We ran r²SCAN on interstitial V at the 90° Shockley partial in cubic Si in Fd-3m (Burgers vector 1/6⟨112⟩, line along ⟨110⟩, glide plane (111), core structure: glide set, with the double-period reconstruction, one defect per 15.4 Å of line) and found that its d<sub>NN</sub>(V) at the dislocation core, q = +1 is 2.55 angstrom, its Löwdin charge on V at the dislocation core in charge state +1 is 0.68 e, its Hirshfeld μ(V), core site, charge state +1 is 2.71 Bohr magnetons, its core-centre distance of the minimum-energy site, charge +1 is 1.7 angstrom and its ΔV/V (Voronoi) of its most favorable site in the clean core (q = +1) is 3.1 %.
We ran r²SCAN on V on Si's site at the C core of the Frank partial of vacancy type in hexagonal SiC in P6<sub>3</sub>mc (4H polytype, b = 1/4[0001], ξ along ⟨11-20⟩, faulted (0001) plane, lowest-energy core among those searched, 12.3 Å line length per defect) and found that its nearest-neighbor distance of V in bulk, q = 0 is 1.96 angstrom, its Löwdin charge of V in the bulk, charge state 0 is 1.13 e, its local magnetic moment of V in the bulk host, charge state 0 (Hirshfeld partitioning) is 0.92 Bohr magnetons and its relaxation volume in the bulk, charge state 0 is 3.9 Å^3.